First-principles data

compound	space group	system	theory	remark	result	experimental value
Ag2HgSiS3Te	Cm, monoclinic	-	PBEsol	-	formation energy -0.3 eV per atom	-
Sn3Cd4SeTe6	C2/m, monoclinic	-	PET-OMat-S (machine-learned potential)	-	formation energy -0.3 eV per atom	-
TaCr2Ga	P4/mmm	-	WC	-	net magnetic moment μ 0.5 Bohr magnetons per atom	-
WRhPd6	P4/mmm	-	PBEsol	-	density of states N(E) averaged over approximately E_F ± 0.4 eV 1.113 states/eV per atom	-
MoPt2	Immm	at 12 GPa	HSE12s	-	theoretical energy gap 0.0 eV	-
CoPt	P-3m1, trigonal	(0001) plane strained biaxially by +1%, remaining dimensions unchanged	PBEsol	-	average of the two in-plane principal stresses (tension taken as positive) 5.957 GPa	-
Lu3O	P63/mcm	-0.8% biaxial strain in the (10-10) plane	PET-OMat-S (machine-learned potential)	-	atomic volume 22 Å3/atom	-
ordered SrSe0.25Te0.75	Cmmm, orthorhombic	-	HSE06	-	a 9.331 Å; b lattice parameter 13.19 Å; unit cell dimension c 4.659 Å; theoretical density 4.705 g/cm3; mean nearest-neighbour distance 3.262 Å; shortest Te–neighbor distance in the first coordination shell 3.298 Å	-
Co4FePtNi12	P-1	+1% uniaxial strain along [100]	r2SCAN	-	theoretical energy gap 0.0 eV	-
Nb3MoAs6	Cm, monoclinic	P = 12 GPa	r2SCAN+rVV10	-	density of states N(E) averaged over approximately E_F ± 0.2 eV 0.300 states/eV per atom	-
W2CrSe4Te2	P3m1, trigonal	P = 2 GPa	HSE06	-	theoretical energy gap 1.2 eV	-
Sr2AgO2Br	R-3m, rhombohedral	-	PBEsol	doubtful	directionally averaged hole effective mass (harmonic mean) 5.089 m_0	-
C16H8F4I2N2O2	P-1, triclinic	-	LDA	-	directionally averaged hole effective mass (harmonic mean) 1.540 m_0	-
Ta2W3Ru4	P-3m1	-	PET-OMat-S (machine-learned potential)	-	incompressibility 240 GPa	-
MnCo2Ga3	P4/mmm, tetragonal	P = 4 GPa	PBEsol	-	density of states N(E) averaged over approximately E_F ± 0.2 eV 0.429 states/eV per atom; spin polarization near the Fermi level -6.16 %; largest on-site spin moment 2.250 Bohr magnetons; MCA energy (positive for easy-axis anisotropy) 0.076 meV/atom; magnetocrystalline anisotropy energy density (positive for an easy axis) 1.042 MJ/m³; local orbital moment on the most magnetic species 0.027 Bohr magnetons	-
Ba2CoCuN2	Pmmm, orthorhombic	-	r2SCAN	-	net magnetic moment μ 0.0 Bohr magnetons per atom	-
Ti6W5Al	Immm, orthorhombic	-	TM	-	theoretical energy gap 0.0 eV	-
Ta2Au3	I4/mmm, tetragonal	+2% strain applied along the [100] axis	PET-OMAD-S (machine-learned potential)	-	E_strain 2.140 meV/atom; stress along the uniaxial loading direction (positive for tension) 2.100 GPa	-
Al4SnGeTe2	I-4	-1.2% uniaxial strain along [110]	HSE06	-	CBM effective mass 0.21 m_0	-
CuAlS2	P4_2/m, tetragonal	-	r2SCAN	-	theoretical density 2.728 g/cm3; mean nearest-neighbour distance 2.179 Å; a 5.647 Å; unit cell dimension c 5.904 Å; ⟨d⟩ from the S site to its 3 NNs 2.234 Å	CuAlS2 (chalcopyrite, I-42d): density 3.47 g/cm³
MnPd4CuGa2	P4/mmm, tetragonal	-	LDA	doubtful: it includes the strain energy of another functional's geometry	formation energy -0.4 eV per atom	-
LiSb3O8	P2_1/c, monoclinic	-	PBEsol	-	CBM effective mass 0.29 m_0	-
MoCr4Ga	F-43m	-	r2SCAN	-	atomic volume 13 Å3/atom	-
HgSnSTe	I-4m2	-	r2SCAN+rVV10	-	reflectivity R(λ = 589 nm) 53.70 %; index of refraction at 589 nm 3.765; 589 nm extinction coefficient 3.134; index of refraction at 193 nm 1.267; 193 nm extinction coefficient 1.594	-
Ti3VSi2N2	P-3m1, trigonal	-	N12	doubtful: it includes the strain energy of another functional's geometry	formation energy -1.2 eV per atom	-
Sc3NbMn4	Pmmm, orthorhombic	-	PBEsol	-	formation energy 0.1 eV per atom	-
Pb2CdZnSe4	Pmmm	-	MACE-MPA-0 (machine-learned potential)	-	lowest zone-centre optic mode frequency (negative when imaginary) -96.22 cm^-1	-
TiVS4	P-3m1, trigonal	-	HSE06+D3(BJ)	-	largest on-site spin moment 1.150 Bohr magnetons	-
Be2Zn3S5	R3m, rhombohedral	P = 2.5 GPa	r2SCAN	-	directionally averaged hole effective mass (harmonic mean) 0.522 m_0	-
FeB	P-6m2, hexagonal	-0.75% strain applied along the [1-100] axis	HSE06	-	theoretical energy gap 0.0 eV	unstrained FeB (Pnma): band gap 0 eV (a metal, no gap)
NbIr	Pnma, orthorhombic	-	PBEsol	-	theoretical density 14.99 g/cm3; mean nearest-neighbour distance 2.620 Å; a 10.61 Å; b lattice parameter 4.343 Å; unit cell dimension c 5.481 Å; average distance from the Ir site to the atoms in its nearest-neighbour shell 2.828 Å	NbIr (L1_0, P4/mmm): density 15.2 g/cm³
Cr3GaC2	P63/mmc	-	HSE06	-	density of states N(E) averaged over approximately E_F ± 0.4 eV 0.236 states/eV per atom; spin polarization near the Fermi level 22.64 %; largest on-site spin moment 2.641 Bohr magnetons	-